Computed values

Ga2TeSe, neutral gallium vacancy (next to 1 Ga and 3 Se) in a sheet, calculated in a cell of 64 atoms by PBE (remark: doubtful) => E_vac − E_F 5.48 eV
TaNbO5 (P2/m) by PBE => unit cell dimension a 5.756 Å, b lattice parameter 3.601 Å, c-axis lattice parameter 12.06 Å, conventional unit cell angle β 90.03 °
Si7Ge5N16 (P1), Sb substituting for Ge (site 1 of 5), 1 in 5 by PBEsol => net μ_spin per cell 0.998 Bohr magnetons, max. atomic spin moment m_s 0.214 Bohr magnetons
FeCoSi4 (R-3m), neutral iron-on-cobalt antisite defect, calculated in a cell of 24 atoms by PBE => average outward displacement of the defect's nearest neighbors -0.001 Å, largest host-atom relaxation distance 0.004 Å